Calculations on the reaction Si-O + HCl → Si-Cl + H-O of one molecule with one Si-O bond in Si₂N₂O glass (product state for one representative 1.6 Å bond, attacked Si coordinated to 3 O and 1 N, leaving O coordinated to 2 Si at 145° to that bond) with r2SCAN+rVV10 (remark: a learned potential made the glass; other bonds change too; the attacked bond doesn't fully break) yield a distance from the attacked Si to the leaving O of 1.89 Å, a distance from the attacked Si to the molecule's Cl of 2.18 Å, a distance from the molecule's Cl to the transferred H of 3.39 Å and a distance from the leaving O to the transferred H of 0.99 Å. With r2SCAN+rVV10, we obtain for the reaction Si-O + H2O → Si-OH + H-O of one molecule with one Si-O bond in a-SiO₂ with OH:Si = 1:6 (Si₃₆O₇₅H₆ cell) (initial state with the molecule next to one 1.63 Å bond chosen for a low-lying TS, where the attacked Si has 4 O neighbors and the leaving O has 2 Si, at 138° to that bond) (remark: the glass is a bond-switching model) a distance from the attacked Si to the leaving O of 1.63 Å, a distance from the attacked Si to the molecule's O of 3.60 Å, a distance from the molecule's O to the transferred H of 0.97 Å and a distance from the leaving O to the transferred H of 2.72 Å. With r2SCAN+rVV10, we obtain for the reaction Si-O + H2O → Si-OH + H-O of one molecule with one Si-O bond in La₂Si₂O₇ glass (at one 1.62 Å bond picked for a low product, with the attacked Si bonded to 4 O, and the leaving O to 1 Si and 2 La at angles of 100° and 145° to the bond, with the molecule beside it, before it reacts) (remark: a learned potential made the glass; other bonds change too) a distance from the attacked Si to the leaving O of 1.64 Å, a distance from the attacked Si to the molecule's O of 3.05 Å, a distance from the molecule's O to the transferred H of 1.00 Å and a distance from the leaving O to the transferred H of 2.46 Å. Calculations on the reaction Si-O + HF → Si-F + H-O of one molecule with one Si-O bond in Zn₂SiO₄ glass (at one 1.65 Å bond picked as typical, with the attacked Si bonded to 4 O, and the leaving O to 1 Si and 2 Zn at angles of 117° and 134° to the bond, with the molecule beside it, before it reacts) with r2SCAN+rVV10 (remark: a learned potential made the glass) yield a distance from the attacked Si to the leaving O of 1.65 Å, a distance from the attacked Si to the molecule's F of 5.15 Å, a distance from the molecule's F to the transferred H of 1.05 Å and a distance from the leaving O to the transferred H of 3.69 Å. Calculations on the reaction Si-O + NH3 → Si-NH2 + H-O of one molecule with one Si-O bond in amorphous SiOCN with 11 at.% H (Si₄₀O₄₀N₁₈C₁₀H₁₄ model) (at one 1.63 Å bond picked as typical, with the attacked Si bonded to 1 O, 2 N and 1 C, and the leaving O to 2 Si at an angle of 114° to the bond, in the product) with r2SCAN+rVV10 (remark: the glass is a bond-switching model) yield a distance from the attacked Si to the leaving O of 2.96 Å, a distance from the attacked Si to the molecule's N of 1.71 Å, a distance from the molecule's N to the transferred H of 2.37 Å and a distance from the leaving O to the transferred H of 0.98 Å. With r2SCAN+rVV10, we obtain for the reaction Si-O + HF → Si-F + H-O of one molecule with one Si-O bond in Si₄₀O₇₀ model of amorphous SiOₓ with x = 1.75 (at one 1.63 Å bond picked as typical, with the attacked Si bonded to 3 O and 1 Si, and the leaving O to 2 Si at an angle of 147° to the bond, with the molecule beside it, before it reacts) (remark: the glass is a bond-switching model) a distance from the attacked Si to the leaving O of 1.63 Å, a distance from the attacked Si to the molecule's F of 3.09 Å, a distance from the molecule's F to the transferred H of 0.96 Å and a distance from the leaving O to the transferred H of 3.84 Å. Calculations on the reaction Si-O + NH3 → Si-NH2 + H-O of one molecule with one Si-O bond in amorphous Si₂₈B₆P₄O₇₅ (BPSG, 3 B : 2 P : 14 Si) (at one 1.63 Å bond picked for a low transition state, with the attacked Si bonded to 4 O, and the leaving O to 1 P and 1 Si at an angle of 151° to the bond, at the transition state) with r2SCAN+rVV10 (remark: the glass is a bond-switching model) yield a distance from the attacked Si to the leaving O of 2.50 Å, a distance from the attacked Si to the molecule's N of 1.84 Å, a distance from the molecule's N to the transferred H of 1.05 Å and a distance from the leaving O to the transferred H of 1.66 Å. With r2SCAN+rVV10, we obtain for the reaction Si-O + H2O → Si-OH + H-O of one molecule with one Si-O bond in FSG dielectric (SiOF) with [F] = 7 at.% (Si₃₆F₈O₆₈) (in the final state of the reaction at Si in 4-fold O coordination, cleaving a typical 1.62 Å bond to O that linked 2 Si at an angle of 135°) (remark: the glass is a bond-switching model) a distance from the attacked Si to the leaving O of 3.00 Å, a distance from the attacked Si to the molecule's O of 1.61 Å, a distance from the molecule's O to the transferred H of 2.76 Å and a distance from the leaving O to the transferred H of 0.97 Å. With r2SCAN+rVV10, we obtain for the reaction Si-O + H2O → Si-OH + H-O of one molecule with one Si-O bond in a-SiO₂ after densification (product of attack on Si with 4 O ligands, at one bond of length 1.65 Å selected for a low TS, leaving O attached to 2 Si at 123° relative to the bond) (remark: the glass is a bond-switching model) a distance from the attacked Si to the leaving O of 2.75 Å, a distance from the attacked Si to the molecule's O of 1.62 Å, a distance from the molecule's O to the transferred H of 2.75 Å and a distance from the leaving O to the transferred H of 0.97 Å. Calculations on the reaction Si-O + H2O → Si-OH + H-O of one molecule with one Si-O bond in amorphous organosilicate dielectric (SiCOH) with a CH₂ bridge fraction of 0.25 (model composition Si₃₂C₁₆O₄₈H₃₂) (in the final state of the reaction at Si in 4-fold O coordination, cleaving a typical 1.63 Å bond to O that linked 2 Si at an angle of 144°) with r2SCAN+rVV10 (remark: the glass is a bond-switching model) yield a distance from the attacked Si to the leaving O of 3.43 Å, a distance from the attacked Si to the molecule's O of 1.63 Å, a distance from the molecule's O to the transferred H of 2.32 Å and a distance from the leaving O to the transferred H of 0.96 Å. Calculations on the reaction Si-O + HCl → Si-Cl + H-O of one molecule with one Si-O bond in organosilicate glass (SiCOH) with one methyl group to each Si (modelled as Si22C22O33H66) (at one 1.63 Å bond picked as typical, with the attacked Si bonded to 3 O and 1 C, and the leaving O to 2 Si at an angle of 145° to the bond, in the product) with r2SCAN+rVV10 (remark: the glass is a bond-switching model) yield a distance from the attacked Si to the leaving O of 3.58 Å, a distance from the attacked Si to the molecule's Cl of 2.05 Å, a distance from the molecule's Cl to the transferred H of 3.06 Å and a distance from the leaving O to the transferred H of 0.97 Å. Calculations on the reaction Si-O + H2 → Si-H + H-O of one molecule with one Si-O bond in silicon oxycarbide (amorphous, 9 at% C, 0 at% H, model formula Si₄₂C₁₀O₆₄) (product of attack on Si with 4 O ligands, at one bond of length 1.67 Å selected for a low TS, leaving O attached to 2 Si at 158° relative to the bond) with r2SCAN+rVV10 (remark: the glass is a bond-switching model) yield a distance from the attacked Si to the leaving O of 2.79 Å, a distance from the attacked Si to the molecule's attacking H of 1.47 Å, a distance from the molecule's attacking H to the transferred H of 1.66 Å and a distance from the leaving O to the transferred H of 0.97 Å. Calculations on the reaction Si-O + HCl → Si-Cl + H-O of one molecule with one Si-O bond in OSG network (SiCOH) of composition Si₂₇C₁₈O₄₅H₅₄ with 1.5 silicon atoms per CH3 group (at the transition state for one 1.65 Å bond selected for low TS energy, attacked Si coordinated to 3 O and 1 C, leaving O to 2 Si at 127° to that bond) with r2SCAN+rVV10 (remark: the glass is a bond-switching model) yield a distance from the attacked Si to the leaving O of 1.97 Å, a distance from the attacked Si to the molecule's Cl of 2.35 Å, a distance from the molecule's Cl to the transferred H of 2.04 Å and a distance from the leaving O to the transferred H of 0.99 Å. Calculations on the reaction Si-O + H2O → Si-OH + H-O of one molecule with one Si-O bond in MgSiO₃ glass (at one 1.71 Å bond picked for a low product, with the attacked Si bonded to 4 O, and the leaving O to 2 Si and 1 Mg at angles of 112° and 112° to the bond, in the product) with r2SCAN+rVV10 (remark: a learned potential made the glass; other bonds change too) yield a distance from the attacked Si to the leaving O of 3.45 Å, a distance from the attacked Si to the molecule's O of 1.68 Å, a distance from the molecule's O to the transferred H of 3.55 Å and a distance from the leaving O to the transferred H of 0.97 Å. Calculations on the reaction Si-O + H2O → Si-OH + H-O of one molecule with one Si-O bond in phosphorus-doped oxide (PSG) with 1 P per 8 Si (Si₃₂P₄O₇₄ cell) (one 1.6 Å bond taken as typical, in a 161° Si–O–Si linkage with 4 O on the attacked Si and 2 Si on the leaving-group O, reactant state with the molecule nearby) with r2SCAN+rVV10 (remark: the glass is a bond-switching model) yield a distance from the attacked Si to the leaving O of 1.60 Å, a distance from the attacked Si to the molecule's O of 3.20 Å, a distance from the molecule's O to the transferred H of 0.97 Å and a distance from the leaving O to the transferred H of 3.11 Å. With r2SCAN+rVV10, we obtain for the reaction Si-O + H2O → Si-OH + H-O of one molecule with one Si-O bond in borosilicate glass with four B to 15 Si (modelled as Si30B8O72) (at one 1.63 Å bond picked for a low transition state and for a low product, with the attacked Si bonded to 4 O, and the leaving O to 1 B and 1 Si at an angle of 137° to the bond, in the product) (remark: the glass is a bond-switching model) a distance from the attacked Si to the leaving O of 2.91 Å, a distance from the attacked Si to the molecule's O of 1.64 Å, a distance from the molecule's O to the transferred H of 1.86 Å and a distance from the leaving O to the transferred H of 0.98 Å.